[GGA-PBEsol] Sc2InAlN4 (Pm), +1.5% biaxial strain in the (010) plane: theoretical E_g^dir = 1.924 eV
[GGA-PBEsol] ordered Sn0.5Si0.5S2 (I-4, No. 82) (remark: without LO-TO splitting): highest Γ-point phonon frequency = 524 cm^-1
[HSE] Nb2Pt (I4/mcm, No. 140), at a pressure of 3 GPa: theoretical bandgap energy = 0.00 eV [lab value: Nb2Pt (P42/mnm) at ambient pressure: band gap 0 eV (a metal, no gap)]
[DD-RSH-CAM] Cs4AuHCl2 (P2/m, No. 10), +1.5% uniaxial strain parallel to [010]: theoretical E_g^dir = 4.959 eV
[HSE] manganese aluminum (Pm-3m, No. 221), (111)-plane biaxial strain: -1%: lowest zone-centre optic mode frequency (negative when imaginary) = 278.7 cm^-1
[r²SCAN] InGa2AsSb2 (P3m1), -2.4% biaxial strain in the (0001) plane: average DOS within approximately ±0.2 eV of the Fermi level = 0.055 states/eV per atom, total energy per atom referenced to zero strain = 12.14 meV per atom, average in-plane normal stress (+ tensile, − compressive) = -2.922 GPa
[r²SCAN] YSc5WO12 (P1, No. 1), (001)-plane biaxial strain: -1%: mean atomic volume = 11.6 Å3/atom
[r²SCAN] FePbF6 (Fm-3m, No. 225): mean atomic volume = 18.0 Å3/atom
[DFT-LDA] AlInWO6 (P312, No. 149): polycrystalline transverse sound velocity = 4.218 km s⁻¹, Debye temperature from elastic wave velocities = 641.6 K, harmonic average of the effective mass of holes over crystal directions = 0.906 mₑ
[PET-OMat-S (machine-learned potential)] Y2ScCu (P4mm, No. 99): bulk modulus B_0 = 48 GPa
[r²SCAN] Hf3ZrO8 (P-4m2), -2.25% biaxial strain in the (100) plane: theoretical E_g^dir = 4.847 eV
[GGA-PBEsol] AlB2-type MnB2 (P6/mmm), +2.25% shear strain between [0001] and [11-20]: net spin moment = 0.00 μ_B/atom [lab value: unstrained MnB2 (AlB2 type, P6/mmm): saturation moment per atom 0.0833 μB (bulk magnetic measurements)]